We ran HSE06 on the (110) surface of La8Ag2Al (C2/m, No. 12) (14.8 Å slab) and found that its DOS near E_F (about ±0.2 eV) is 0.875 states/eV per atom.